First-principles data

indium gallium zinc oxide (ZnInGaO$_{4}$) in R3m, rhombohedral, Al substitutional on Zn, ordered structure, +1 charge state by DFT (r2SCAN) -> Al displacement from the ideal lattice site 0.02 angstrom
gaseous bis(cyclopentadienyl)magnesium (MgCp2), C atom (bonded to H, 2 C and Mg; one of 10 alike), isolated molecule by r2SCAN on r2SCAN+rVV10 geometries -> ground-state Bader charge of C -0.22 e, Bader charge of C with the core hole (hole charge included) -1.30 e
titanium disilicide (TiSi$_{2}$) in Cmcm, orthorhombic, randomly placed interstitial O atoms, 12.1 defects per 100 lattice sites by DFT-PBEsol (remark: a cell changed shape, which a film might not allow) -> g(E$_{F}$), electronic density of states per atom at the Fermi level 0.40 states/(eV atom)
GaCl$_{3}$/Rh(111), clean surface, associative (non-dissociative) adsorption at 1.01 nm⁻² by r2SCAN+rVV10 (remark: at best metastable, as a reacted form is lower in r2SCAN+rVV10) -> substrate deformation energy E$_{def}$,sub 0.09 eV, E$_{def}$(adsorbate) 1.97 eV, interaction energy between the distorted adsorbate and distorted surface -4.84 eV, nonlocal vdW term of the adsorption energy -0.56 eV, adsorption ΔZPE 0.01 eV, top harmonic vibrational wavenumber of the adsorbate 412 cm^-1
Σ5 (310)[001] symmetric tilt grain boundary in rock-salt HfN by DFT (r2SCAN) (remark: not checked against measurements; a lower structure may exist) -> γ$_{GB}$ 1.673 J m-2, excess volume per unit area 0.76 angstrom
zinc-blende SiGe, Fe interstitial, an ordered alloy, charge +1, spin 3/2, about C3v symmetry, nucleus: Si with 4 Ge at 2.40 Å, 4.62 Å from the atom with the most spin, mean of 3 alike by hybrid DFT (HSE06) (remark: the isotropic part lacks core polarization) -> Si-29 contact hyperfine constant -2.23 MHz, ²⁹Si anisotropic HFCC A$_{aniso}$ (A∥ = A$_{iso}$ + 2A_aniso) -0.31 MHz
the gas-phase reaction Cu(acac) → Cu + acac, acac: acetylacetonato by PBE0-D3(BJ) (remark: not checked against measurements) -> DH_298 (bond dissociation enthalpy) 316.8 kJ/mol, reaction entropy at 298 K and 1 bar 150 J/(mol K)
CH$_{3}$C(O)CHC(CH$_{2}$)O* fragmentation step giving CH$_{3}$C(CH)O* + CH$_{2}$CO* on an Cu(111) slab by harmonic transition-state theory on rev-vdW-DF2 (remark: this method missed its lab check on barriers) -> log10 of the rate constant of the forward reaction in s⁻¹ at 200 °C 0.9, log10 of the rate constant of the forward reaction in s⁻¹ at 300 °C 3.3, log10 of the rate constant of the forward reaction in s⁻¹ at 400 °C 5.0, log₁₀(k_−1/s⁻¹), reverse step, per site with θ = 1 for each reacting adsorbate, T = 300 °C 11.2
monolayer WSe2 on a polar monolayer of α-In2Se3-type Ga2Se3, 2×2 on √3×√3 cells, rotated by 30°, the polar layer strained to fit, as the polar layer's dipole switches from away from WSe2 to toward it by r2SCAN+rVV10 (remark: not checked against measurements) -> (E$_{final}$ − E$_{initial}$)/A 0.90 meV/Å², valence-band offset shift Δ[E$_{v}$(WSe$_{2}$) − E$_{v}$(polar layer)] -1.158 eV, shift in CB offset, WSe$_{2}$ edge minus polar-layer edge -1.142 eV, change in the interlayer electrostatic potential offset (mean over WSe$_{2}$ atoms minus mean over polar-layer atoms) 1.149 V
gas-phase dissociative ionization e⁻ + Nb(O)Me3 → NbMe3 + O⁺ + 2 e⁻ by B2GP-PLYP-D3(BJ)//ωB97X-D3(BJ) (remark: not checked against measurements) -> 0 K thermochemical limit for the reaction 21.94 eV
4H-SiC in P63mc, interstitial F next to interstitial O, in its lowest form at each charge by hybrid DFT (HSE06) (remark: not checked against measurements) -> defect relaxation volume in charge state +1 at E$_{F}$ = E$_{VBM}$ 16.4 Å3, V$_{rel}$ (q = +1, E$_{F}$ = CBM) 16.8 Å3, linear strain dependence of the formation energy under in-plane biaxial tension on (001), defect charge +1, Fermi level pinned at the valence band edge -445 meV/%, lowest slope of formation energy vs. tensile strain among defect orientations, uniaxial stress along [100], charge +1, Fermi level at the valence band maximum -204 meV/%, upper limit over orientations of the formation energy vs. tensile strain slope, uniaxial stress along [100], charge +1, Fermi energy at the valence band edge -120 meV/%
AlB2-type NbB2 in P6/mmm by rev-vdW-DF2 (remark: not checked against measurements) -> temperature-dependent free energy of formation evaluated at 200 °C in the harmonic approximation -0.731 eV per atom, temperature-dependent free energy of formation evaluated at 300 °C in the harmonic approximation -0.729 eV per atom, temperature-dependent free energy of formation evaluated at 400 °C in the harmonic approximation -0.727 eV per atom